{"formula": "AgAu₂TeSe₃I", "sg": "Cm, No. 8", "case": "+1.5% [001] uniaxial strain", "xc": "r2SCAN", "remark": "without LO-TO splitting", "highest phonon wavenumber at q = 0 (without LO–TO splitting) [cm-1]": 220}
{"formula": "Sr₂PtZnN", "sg": "P4/mmm, No. 123", "xc": "PBEsol", "remark": "doubtful; without LO-TO splitting", "highest phonon wavenumber at q = 0 (without LO–TO splitting) [cm-1]": 786}
{"formula": "ZnSeF", "sg": "C2", "case": "+1.6% biaxial strain in the (001) plane", "xc": "PBEsol", "remark": "without LO-TO splitting", "highest phonon wavenumber at q = 0 (without LO–TO splitting) [cm-1]": 495}
{"formula": "CsCl-type RhIn", "sg": "Pm-3m", "case": "+1.6% biaxial strain in the (110) plane, other dimensions held", "xc": "HISS", "remark": "without LO-TO splitting", "highest phonon wavenumber at q = 0 (without LO–TO splitting) [cm-1]": 173}
{"formula": "NiAs-type scandium monotelluride", "case": "-2% [1-100] uniaxial strain", "xc": "PET-MAD-S 1.6 (machine-learned potential)", "remark": "without LO-TO splitting", "highest phonon wavenumber at q = 0 (without LO–TO splitting) [cm-1]": 221}
{"formula": "SnCd₄Se₅", "sg": "I-4, No. 82", "case": "biaxial ε∥ = +3%, (001) plane", "xc": "PBEsol", "remark": "without LO-TO splitting", "highest phonon wavenumber at q = 0 (without LO–TO splitting) [cm-1]": 177}
{"formula": "Mo₂WSe₆", "sg": "Cm, No. 8", "case": "under 0.5 GPa", "xc": "r2SCAN+D3(BJ)", "remark": "without LO-TO splitting", "highest phonon wavenumber at q = 0 (without LO–TO splitting) [cm-1]": 347}
{"formula": "AlB2-type ScZn₂", "case": "biaxial ε∥ = -2%, (0001) plane", "xc": "PBEsol", "remark": "without LO-TO splitting", "highest phonon wavenumber at q = 0 (without LO–TO splitting) [cm-1]": 249}